Relaxed structures from a DFT study of these cases:
- tricarbonyl(trimethylenemethane)ruthenium adsorbed on a full inhibitor layer of (dimethylamino)trimethylsilane (bound by SiMe3(NMe2) → SiC3H9* + C2H6N*; 1.1 per nm²) on Mo(110), with half a layer of O in threefold hollows (2×1)
- tricarbonyl(trimethylenemethane)ruthenium adsorbed on a full inhibitor layer of (dimethylamino)trimethylsilane (bound by SiMe3(NMe2) → SiC3H9* + C2H6N*; 1.1 per nm²), less one molecule per cell, on Mo(110), with half a layer of O in threefold hollows (2×1)
- the reaction Ru(tmm)(CO)3 → RuC6H6O2* + CO* (Ru(tmm)(CO)3 = tricarbonyl(trimethylenemethane)ruthenium) at a full inhibitor layer of (dimethylamino)trimethylsilane (bound by SiMe3(NMe2) → SiC3H9* + C2H6N*; 1.1 per nm²), less one molecule per cell, on Mo(110), with half a layer of O in threefold hollows (2×1)
- the reaction Ru(tmm)(CO)3 → Ru(tmm)(CO)2* + CO* (Ru(tmm)(CO)3 = tricarbonyl(trimethylenemethane)ruthenium) at a full inhibitor layer of (dimethylamino)trimethylsilane (bound by SiMe3(NMe2) → SiC3H9* + C2H6N*; 1.1 per nm²), less one molecule per cell, on Mo(110), with half a layer of O in threefold hollows (2×1)

They can include metastable forms and reference structures, such as a clean host or a free molecule. Learned potentials proposed many of the starting structures, and made any amorphous part.

A slab (C12H21Mo104NO16RuSi), relaxed in r2SCAN+rVV10 with the first 52 atoms held:
156
Lattice="13.7045 0 0 -5.4097 13.2607 0 0 0 27.5" pbc="T T F"
Mo 2.164 0.51 6
Mo 9.016 0.51 6
Mo -0.361 1.53 6
Mo 6.492 1.53 6
Mo 3.967 2.55 6
Mo 10.819 2.55 6
Mo 1.443 3.57 6
Mo 8.295 3.57 6
Mo -1.082 4.59 6
Mo 5.77 4.59 6
Mo 3.246 5.61 6
Mo 10.098 5.61 6
Mo 0.721 6.63 6
Mo 7.573 6.63 6
Mo -1.803 7.65 6
Mo 5.049 7.65 6
Mo 2.525 8.671 6
Mo 9.377 8.671 6
Mo 0 9.691 6
Mo 6.852 9.691 6
Mo -2.525 10.711 6
Mo 4.328 10.711 6
Mo 1.803 11.731 6
Mo 8.655 11.731 6
Mo -0.721 12.751 6
Mo 6.131 12.751 6
Mo 0 0 8.223
Mo 6.852 0 8.223
Mo 4.328 1.02 8.223
Mo 11.18 1.02 8.223
Mo 1.803 2.04 8.223
Mo 8.655 2.04 8.223
Mo -0.721 3.06 8.223
Mo 6.131 3.06 8.223
Mo 3.606 4.08 8.223
Mo 10.459 4.08 8.223
Mo 1.082 5.1 8.223
Mo 7.934 5.1 8.223
Mo -1.443 6.12 8.223
Mo 5.41 6.12 8.223
Mo 2.885 7.14 8.223
Mo 9.737 7.14 8.223
Mo 0.361 8.161 8.223
Mo 7.213 8.161 8.223
Mo -2.164 9.181 8.223
Mo 4.688 9.181 8.223
Mo 2.164 10.201 8.223
Mo 9.016 10.201 8.223
Mo -0.361 11.221 8.223
Mo 6.492 11.221 8.223
Mo -2.885 12.241 8.223
Mo 3.967 12.241 8.223
Mo 2.186 0.515 10.426
Mo -0.34 1.545 10.425
Mo 10.841 2.555 10.428
Mo 8.322 3.566 10.427
Mo 5.794 4.591 10.425
Mo 3.273 5.606 10.423
Mo 0.749 6.635 10.431
Mo -1.775 7.657 10.419
Mo 4.352 10.712 10.418
Mo 1.824 11.729 10.437
Mo -0.702 12.754 10.432
Mo 9.027 0.507 10.48
Mo 6.501 1.528 10.481
Mo 3.978 2.545 10.479
Mo 1.453 3.57 10.483
Mo -1.069 4.593 10.481
Mo 10.112 5.609 10.475
Mo 7.582 6.62 10.495
Mo 5.08 7.649 10.486
Mo 2.533 8.667 10.491
Mo 9.374 8.679 10.463
Mo 0.017 9.688 10.485
Mo 6.886 9.694 10.454
Mo -2.527 10.713 10.485
Mo 8.669 11.749 10.469
Mo 6.139 12.755 10.478
Mo 0.142 0.021 12.606
Mo 11.301 1.05 12.634
Mo 8.79 2.06 12.626
Mo 6.259 3.088 12.624
Mo 3.742 4.114 12.623
Mo 1.227 5.13 12.643
Mo -1.291 6.149 12.63
Mo 9.895 7.148 12.602
Mo 4.809 9.204 12.618
Mo 2.329 10.225 12.618
Mo -0.23 11.263 12.626
Mo -2.765 12.258 12.633
Mo 6.803 0.013 12.696
Mo 4.288 1.033 12.684
Mo 1.764 2.052 12.689
Mo -0.758 3.068 12.693
Mo 10.426 4.076 12.688
Mo 7.888 5.107 12.688
Mo 5.385 6.132 12.695
Mo 2.868 7.15 12.672
Mo 0.331 8.153 12.704
Mo -2.181 9.194 12.668
Mo 6.46 11.259 12.667
Mo 3.908 12.234 12.692
Mo 7.315 8.204 12.778
Mo 8.959 10.178 12.794
O 8.459 0.452 13.814
O 5.943 1.481 13.812
O 3.418 2.507 13.801
O 0.896 3.518 13.82
O -1.622 4.55 13.809
O 9.545 5.514 13.799
O 4.497 7.591 13.827
O -0.542 9.635 13.796
O -3.043 10.633 13.833
O 8.072 11.755 13.836
O 5.556 12.701 13.806
O 6.998 6.491 13.882
O 1.905 8.563 14.071
N 8.241 9.024 14.526
H 10.107 7.981 14.694
H 6.502 10.153 15.039
C 9.228 8.274 15.301
H -1.417 11.366 15.437
C 7.295 9.57 15.512
H -3.688 12.325 15.65
H 8.791 7.364 15.724
H 1.764 5.975 15.834
H 3.48 6.424 15.839
Si 2.017 8.442 15.777
C 3.571 0.188 15.916
H 4.282 9.423 15.891
C -1.016 12.275 15.868
H 0.063 12.398 15.85
H 3.048 10.691 15.951
H 6.828 8.749 16.068
H 9.643 8.896 16.102
C -3.239 13.207 16.091
H 1.514 0.796 16.244
C 2.493 6.698 16.214
H -0.418 8.169 16.172
H 7.818 10.228 16.215
C 3.301 9.683 16.294
H 0.057 9.855 16.376
C 0.371 8.826 16.546
H 5.178 1.438 16.647
C 4.108 1.273 16.672
H 3.491 2.148 16.828
H 2.504 6.599 17.304
H 3.382 9.717 17.384
H 0.453 8.667 17.626
Ru -1.932 12.732 17.864
C -2.647 10.992 18.203
O -3.087 9.945 18.353
C -0.332 12.534 18.89
C 2.46 0.414 19.181
O 0.65 12.415 19.465
O 1.85 1.01 19.943

A slab (C12H21Mo104NO16RuSi), relaxed in r2SCAN+rVV10 with the first 52 atoms held:
156
Lattice="13.7045 0 0 -5.4097 13.2607 0 0 0 27.5" pbc="T T F"
Mo 2.164 0.51 6
Mo 9.016 0.51 6
Mo -0.361 1.53 6
Mo 6.492 1.53 6
Mo 3.967 2.55 6
Mo 10.819 2.55 6
Mo 1.443 3.57 6
Mo 8.295 3.57 6
Mo -1.082 4.59 6
Mo 5.77 4.59 6
Mo 3.246 5.61 6
Mo 10.098 5.61 6
Mo 0.721 6.63 6
Mo 7.573 6.63 6
Mo -1.803 7.65 6
Mo 5.049 7.65 6
Mo 2.525 8.671 6
Mo 9.377 8.671 6
Mo 0 9.691 6
Mo 6.852 9.691 6
Mo -2.525 10.711 6
Mo 4.328 10.711 6
Mo 1.803 11.731 6
Mo 8.655 11.731 6
Mo -0.721 12.751 6
Mo 6.131 12.751 6
Mo 0 0 8.223
Mo 6.852 0 8.223
Mo 4.328 1.02 8.223
Mo 11.18 1.02 8.223
Mo 1.803 2.04 8.223
Mo 8.655 2.04 8.223
Mo -0.721 3.06 8.223
Mo 6.131 3.06 8.223
Mo 3.606 4.08 8.223
Mo 10.459 4.08 8.223
Mo 1.082 5.1 8.223
Mo 7.934 5.1 8.223
Mo -1.443 6.12 8.223
Mo 5.41 6.12 8.223
Mo 2.885 7.14 8.223
Mo 9.737 7.14 8.223
Mo 0.361 8.161 8.223
Mo 7.213 8.161 8.223
Mo -2.164 9.181 8.223
Mo 4.688 9.181 8.223
Mo 2.164 10.201 8.223
Mo 9.016 10.201 8.223
Mo -0.361 11.221 8.223
Mo 6.492 11.221 8.223
Mo -2.885 12.241 8.223
Mo 3.967 12.241 8.223
Mo 2.178 0.503 10.398
Mo -0.356 1.552 10.401
Mo 4.001 2.502 10.44
Mo 10.839 2.565 10.42
Mo -1.767 7.648 10.422
Mo 6.883 9.697 10.439
Mo 4.357 10.722 10.395
Mo 1.838 11.725 10.415
Mo -0.695 12.729 10.408
Mo 9.03 0.516 10.483
Mo 6.506 1.506 10.481
Mo 1.475 3.572 10.509
Mo 8.291 3.556 10.453
Mo -1.048 4.6 10.497
Mo 5.765 4.582 10.491
Mo 3.277 5.609 10.492
Mo 10.113 5.617 10.469
Mo 0.771 6.634 10.471
Mo 7.569 6.623 10.491
Mo 5.071 7.652 10.497
Mo 2.537 8.679 10.474
Mo 9.374 8.684 10.45
Mo 0.022 9.68 10.474
Mo -2.524 10.709 10.472
Mo 8.663 11.751 10.453
Mo 6.136 12.759 10.466
Mo 0.123 0.021 12.58
Mo 4.294 0.995 12.62
Mo 11.302 1.051 12.622
Mo 1.712 2.036 12.64
Mo 8.809 2.059 12.637
Mo 7.939 5.181 12.636
Mo 9.905 7.177 12.591
Mo 4.81 9.206 12.594
Mo 2.331 10.245 12.572
Mo -0.239 11.245 12.592
Mo -2.779 12.233 12.607
Mo 6.802 0.017 12.658
Mo -0.761 3.076 12.687
Mo 3.768 4.026 12.705
Mo 10.444 4.088 12.676
Mo -1.267 6.15 12.65
Mo 0.341 8.201 12.696
Mo -2.193 9.2 12.663
Mo 6.455 11.263 12.656
Mo 3.913 12.246 12.678
Mo 1.179 5.171 12.766
Mo 5.384 6.096 12.85
Mo 2.874 7.189 12.792
Mo 7.319 8.224 12.753
Mo 8.967 10.192 12.772
Mo 6.272 3.1 12.917
O 8.453 0.429 13.805
O 3.285 2.277 13.778
O -1.632 4.556 13.82
O 9.579 5.544 13.777
O -0.578 9.638 13.795
O -3.043 10.649 13.827
O 8.077 11.762 13.812
O 5.563 12.709 13.796
O 5.843 1.281 13.876
O 0.845 3.463 13.852
O 7.093 6.557 13.855
O 4.532 7.715 13.882
O 1.878 8.768 14.08
C 3.319 5.165 14.359
N 8.249 9.064 14.509
C 7.358 3.473 14.555
O 2.32 5.952 14.567
H 10.116 8.026 14.692
H 6.463 10.125 15.009
C 9.249 8.349 15.298
O 8.145 3.485 15.427
Ru 4.852 4.431 15.354
C 7.324 9.655 15.49
H 1.714 11.627 15.501
H 0.06 11.028 15.747
H 8.824 7.458 15.769
Si 1.717 9.142 15.75
C 4.228 2.691 15.854
H 5.551 7.147 15.93
H -0.447 8.009 16.045
C 1.104 10.882 16.021
H 7.038 6.079 16.118
H 9.676 9.009 16.063
H 4.024 9.918 16.082
H 7.837 10.42 16.082
C 5.97 6.201 16.233
H 6.946 8.875 16.159
H 0.879 6.877 16.345
H 3.95 8.168 16.255
O 3.931 1.723 16.39
C 0.546 7.905 16.49
C 3.426 9.091 16.478
H 3.337 6.251 16.841
C 3.876 5.355 17.11
H 1.204 11.093 17.092
H 6.959 3.974 17.232
C 5.302 5.376 17.175
C 5.893 4.098 17.367
H 0.448 8.086 17.564
H 3.371 9.212 17.563
H 3.335 4.642 17.721
H 5.39 3.376 17.997

A slab (C12H21Mo104NO16RuSi), relaxed in r2SCAN+rVV10 with the first 52 atoms held:
156
Lattice="13.7045 0 0 -5.4097 13.2607 0 0 0 27.5" pbc="T T F"
Mo 2.164 0.51 6
Mo 9.016 0.51 6
Mo -0.361 1.53 6
Mo 6.492 1.53 6
Mo 3.967 2.55 6
Mo 10.819 2.55 6
Mo 1.443 3.57 6
Mo 8.295 3.57 6
Mo -1.082 4.59 6
Mo 5.77 4.59 6
Mo 3.246 5.61 6
Mo 10.098 5.61 6
Mo 0.721 6.63 6
Mo 7.573 6.63 6
Mo -1.803 7.65 6
Mo 5.049 7.65 6
Mo 2.525 8.671 6
Mo 9.377 8.671 6
Mo 0 9.691 6
Mo 6.852 9.691 6
Mo -2.525 10.711 6
Mo 4.328 10.711 6
Mo 1.803 11.731 6
Mo 8.655 11.731 6
Mo -0.721 12.751 6
Mo 6.131 12.751 6
Mo 0 0 8.223
Mo 6.852 0 8.223
Mo 4.328 1.02 8.223
Mo 11.18 1.02 8.223
Mo 1.803 2.04 8.223
Mo 8.655 2.04 8.223
Mo -0.721 3.06 8.223
Mo 6.131 3.06 8.223
Mo 3.606 4.08 8.223
Mo 10.459 4.08 8.223
Mo 1.082 5.1 8.223
Mo 7.934 5.1 8.223
Mo -1.443 6.12 8.223
Mo 5.41 6.12 8.223
Mo 2.885 7.14 8.223
Mo 9.737 7.14 8.223
Mo 0.361 8.161 8.223
Mo 7.213 8.161 8.223
Mo -2.164 9.181 8.223
Mo 4.688 9.181 8.223
Mo 2.164 10.201 8.223
Mo 9.016 10.201 8.223
Mo -0.361 11.221 8.223
Mo 6.492 11.221 8.223
Mo -2.885 12.241 8.223
Mo 3.967 12.241 8.223
Mo 2.185 0.523 10.419
Mo 9.05 0.468 10.448
Mo -0.367 1.539 10.448
Mo 3.276 5.599 10.423
Mo 0.752 6.64 10.419
Mo -1.779 7.662 10.405
Mo 9.374 8.692 10.441
Mo 6.898 9.688 10.439
Mo 4.364 10.693 10.397
Mo 1.82 11.717 10.411
Mo -0.715 12.759 10.412
Mo 6.517 1.522 10.505
Mo 3.998 2.549 10.493
Mo 10.813 2.551 10.488
Mo 1.455 3.578 10.475
Mo 8.323 3.559 10.478
Mo -1.082 4.595 10.475
Mo 5.806 4.579 10.453
Mo 10.105 5.618 10.472
Mo 7.582 6.622 10.479
Mo 5.085 7.642 10.477
Mo 2.537 8.664 10.476
Mo 0.016 9.692 10.469
Mo -2.528 10.719 10.475
Mo 8.671 11.757 10.47
Mo 6.14 12.739 10.479
Mo 0.164 0.017 12.61
Mo -0.707 3.156 12.644
Mo 3.762 4.1 12.638
Mo 1.234 5.161 12.638
Mo -1.275 6.171 12.594
Mo 9.882 7.164 12.563
Mo 4.797 9.199 12.598
Mo 2.33 10.203 12.586
Mo -0.248 11.256 12.604
Mo 6.457 11.264 12.639
Mo -2.757 12.244 12.627
Mo 3.92 12.217 12.634
Mo 6.765 -0.001 12.654
Mo 4.284 1.026 12.683
Mo 8.804 2.033 12.71
Mo 1.788 2.06 12.681
Mo 7.897 5.112 12.719
Mo 5.376 6.154 12.681
Mo 2.857 7.159 12.665
Mo 0.335 8.164 12.688
Mo 7.329 8.211 12.746
Mo -2.182 9.203 12.66
Mo 6.199 3.109 12.756
Mo 10.437 4.067 12.825
Mo 8.962 10.196 12.787
Mo 11.317 1.077 12.905
O 8.355 0.266 13.782
O 3.413 2.493 13.822
O 0.941 3.543 13.799
O -1.546 4.623 13.803
O 9.532 5.65 13.802
O 4.483 7.602 13.815
O -0.535 9.646 13.782
O -3.033 10.647 13.83
O 8.069 11.741 13.823
O 5.884 1.401 13.861
O 6.963 6.549 13.86
O 5.472 12.524 13.869
O 1.902 8.574 14.059
C 8.186 3.129 14.413
C 12.499 1.395 14.481
N 8.236 9.037 14.506
O 7.197 3.865 14.643
H 10.112 8.026 14.726
H 6.453 10.119 14.967
Ru 9.825 2.542 15.319
C 9.228 8.327 15.314
O -0.462 1.365 15.386
C 7.254 9.566 15.465
C 10.525 4.24 15.721
H 8.801 7.422 15.756
Si 2.017 8.515 15.766
H 4.258 9.559 15.818
H 2.988 10.792 15.84
H 1.832 6.046 15.896
H 3.533 6.543 15.902
H 6.799 8.737 16.018
H 8.211 0.28 16.124
H 9.616 8.984 16.101
H 4.577 13.024 16.075
H -0.403 8.187 16.175
C 3.275 9.807 16.223
H 7.74 10.252 16.167
C 9.248 0.52 16.307
O 10.878 5.188 16.27
C 2.536 6.8 16.261
H 0.01 9.897 16.29
C 0.361 8.89 16.517
H 11.706 1.272 17.042
H 7.586 2.476 16.982
C 9.561 1.585 17.178
C 10.924 1.996 17.224
C 8.634 2.677 17.165
H 3.369 9.893 17.309
H 2.539 6.733 17.354
H 0.445 8.787 17.603
H 8.853 3.563 17.75
H 11.195 2.862 17.814

A slab (C12H21Mo104NO16RuSi), relaxed in r2SCAN+rVV10 with the first 52 atoms held:
156
Lattice="13.7045 0 0 -5.4097 13.2607 0 0 0 27.5" pbc="T T F"
Mo 2.164 0.51 6
Mo 9.016 0.51 6
Mo -0.361 1.53 6
Mo 6.492 1.53 6
Mo 3.967 2.55 6
Mo 10.819 2.55 6
Mo 1.443 3.57 6
Mo 8.295 3.57 6
Mo -1.082 4.59 6
Mo 5.77 4.59 6
Mo 3.246 5.61 6
Mo 10.098 5.61 6
Mo 0.721 6.63 6
Mo 7.573 6.63 6
Mo -1.803 7.65 6
Mo 5.049 7.65 6
Mo 2.525 8.671 6
Mo 9.377 8.671 6
Mo 0 9.691 6
Mo 6.852 9.691 6
Mo -2.525 10.711 6
Mo 4.328 10.711 6
Mo 1.803 11.731 6
Mo 8.655 11.731 6
Mo -0.721 12.751 6
Mo 6.131 12.751 6
Mo 0 0 8.223
Mo 6.852 0 8.223
Mo 4.328 1.02 8.223
Mo 11.18 1.02 8.223
Mo 1.803 2.04 8.223
Mo 8.655 2.04 8.223
Mo -0.721 3.06 8.223
Mo 6.131 3.06 8.223
Mo 3.606 4.08 8.223
Mo 10.459 4.08 8.223
Mo 1.082 5.1 8.223
Mo 7.934 5.1 8.223
Mo -1.443 6.12 8.223
Mo 5.41 6.12 8.223
Mo 2.885 7.14 8.223
Mo 9.737 7.14 8.223
Mo 0.361 8.161 8.223
Mo 7.213 8.161 8.223
Mo -2.164 9.181 8.223
Mo 4.688 9.181 8.223
Mo 2.164 10.201 8.223
Mo 9.016 10.201 8.223
Mo -0.361 11.221 8.223
Mo 6.492 11.221 8.223
Mo -2.885 12.241 8.223
Mo 3.967 12.241 8.223
Mo 2.185 0.523 10.419
Mo 9.05 0.469 10.448
Mo -0.366 1.538 10.449
Mo 3.275 5.599 10.423
Mo 0.753 6.64 10.421
Mo -1.78 7.662 10.404
Mo 9.374 8.692 10.44
Mo 6.898 9.688 10.439
Mo 4.365 10.693 10.396
Mo 1.819 11.719 10.409
Mo -0.716 12.758 10.413
Mo 6.517 1.523 10.504
Mo 3.998 2.549 10.493
Mo 10.813 2.551 10.489
Mo 1.455 3.578 10.476
Mo 8.324 3.56 10.478
Mo -1.081 4.595 10.475
Mo 5.805 4.578 10.454
Mo 10.105 5.619 10.472
Mo 7.583 6.621 10.478
Mo 5.085 7.641 10.476
Mo 2.538 8.667 10.476
Mo 0.014 9.692 10.469
Mo -2.529 10.719 10.476
Mo 8.67 11.757 10.47
Mo 6.14 12.739 10.479
Mo 0.164 0.016 12.61
Mo -0.707 3.155 12.643
Mo 3.758 4.102 12.639
Mo 1.235 5.166 12.643
Mo -1.277 6.173 12.588
Mo 9.884 7.16 12.564
Mo 4.8 9.196 12.599
Mo 2.331 10.205 12.581
Mo -0.248 11.254 12.604
Mo 6.457 11.266 12.638
Mo -2.759 12.243 12.629
Mo 3.921 12.216 12.634
Mo 4.282 1.025 12.683
Mo 8.805 2.027 12.71
Mo 1.787 2.061 12.681
Mo 7.898 5.112 12.722
Mo 5.376 6.151 12.679
Mo 2.851 7.159 12.675
Mo 0.339 8.173 12.681
Mo 7.328 8.21 12.744
Mo -2.183 9.202 12.659
Mo 1.354 13.259 12.652
Mo 6.199 3.108 12.754
Mo 10.434 4.064 12.832
Mo 8.96 10.196 12.788
Mo 11.319 1.074 12.905
O 8.354 0.264 13.781
O 3.415 2.494 13.822
O 0.939 3.542 13.799
O -1.542 4.626 13.798
O 9.533 5.65 13.807
O 4.486 7.597 13.806
O -0.542 9.64 13.794
O -3.036 10.647 13.831
O 8.068 11.74 13.825
O 5.882 1.399 13.859
O 6.962 6.549 13.858
O 5.47 12.525 13.872
O 1.911 8.599 14.055
C 8.189 3.133 14.401
C 12.501 1.396 14.479
N 8.228 9.037 14.506
O 7.202 3.873 14.635
H 10.105 8.033 14.731
H 6.422 10.087 14.961
Ru 9.826 2.538 15.316
C 9.219 8.33 15.317
O -0.459 1.37 15.384
C 7.242 9.565 15.462
C 10.553 4.223 15.721
H 8.793 7.422 15.756
H -0.619 7.945 15.848
Si 1.761 8.665 15.761
H 2.286 11.081 15.764
H 0.469 6.55 15.898
H 0.537 10.824 15.871
H 6.812 8.735 16.036
H 8.134 0.334 16.132
H 9.6 8.987 16.108
H 7.718 10.276 16.145
H 4.481 13.016 16.074
H 3.558 7.014 16.239
C 0.33 7.579 16.242
C 1.507 10.453 16.207
C 9.18 0.539 16.307
O 10.914 5.166 16.273
H 4.189 8.658 16.259
C 3.33 8.041 16.53
H 11.666 1.2 17.031
H 7.591 2.548 16.99
C 9.536 1.592 17.177
C 10.913 1.952 17.219
C 8.646 2.715 17.167
H 0.248 7.545 17.333
H 1.566 10.581 17.292
H 3.219 8.071 17.618
H 8.897 3.593 17.749
H 11.22 2.809 17.804
